| crystal | symmetry | case | theory | remark | result |
|---|---|---|---|---|---|
| AgGeSiP3 | Cm | Fe substituting for Ge, 25% Fe | GGA-PBEsol | - | lattice constant a 12.59 angstrom; cell parameter along the b axis 3.668 angstrom; lattice parameter c 5.592 angstrom; avg. dopant–NN distance (4 neighbors) 2.113 angstrom; ΔV<sub>atom</sub>/V<sub>atom</sub> -2.833 % |
| Ir-Rh-Co-Cu compound IrRhCoCu | P3m1 | (11-20) surface plane, 7.9 Å film | GGA-PBEsol | - | E<sub>vac</sub> − E<sub>F</sub> 4.62 eV |
| Ta2WCo9 | P4/mmm | neutral Ta vacancy, 48-atom cell, from the pure elements | GAM | doubtful: it includes the strain energy of another functional's geometry | energy of formation 2.47 eV |
| yttrium scandium aluminum oxide (Y<sub>2</sub>ScAlO<sub>6</sub>) | C2/m | - | r2SCAN+D3(BJ)-ATM | - | computed width of the largest electronic gap close to E<sub>F</sub> 4.860 eV; computed electronic gap between occupied and empty levels 4.860 eV |
| Ti-Mn-Ga compound Ti<sub>3</sub>Mn<sub>8</sub>Ga | P3m1 | Sc incorporated on the Ti sublattice (next to 1 Ga, 12 Mn and 3 Ti), 1 in 9 | GGA-PBEsol | - | DOS near E<sub>F</sub> (about ±0.4 eV) 1.127 states/eV per atom |
| Mg<sub>3</sub>Cd<sub>5</sub>S<sub>6</sub>Se<sub>2</sub> | Cm | neutral Mg interstitial, 32-atom cell, from the pure elements | PET-OMAD-S (machine-learned potential) | - | energy of formation 1.52 eV |
| Sc-Ta-Fe compound ScTaFe<sub>4</sub> | F-43m | neutral Fe-on-Sc antisite defect, 24-atom cell, from the pure elements | r2SCAN+rVV10 | - | energy of formation 0.69 eV |
| ScPd2Ga | P63/mmc | (10-10) surface, 11.1 Å film | HSE | - | DOS near E<sub>F</sub> (about ±0.2 eV) 0.524 states/eV per atom |
| strontium calcium iodide (Sr<sub>2</sub>CaI<sub>6</sub>) | C2/m | 2D form, 1 layer | DFT-LDA | doubtful: it includes the strain energy of another functional's geometry | E<sub>f</sub> -1.99 eV per atom |
| Mo-Co compound MoCo<sub>5</sub> | P-62m | (10-10) surface plane, 11.3 Å film | HSEsol | - | computed band gap 0.00 eV |
| vanadium hafnium tantalum carbide (VHf<sub>2</sub>TaC<sub>4</sub>) | R-3m | (11-20) surface plane, 7.9 Å film | r²SCAN | - | surface energy 3.40 J/m² |
| Sr-Ca-Au-Sn compound SrCaAu<sub>2</sub>Sn<sub>2</sub> | P-3m1 | - | GGA-PBEsol | - | E<sub>f</sub> -0.75 eV per atom |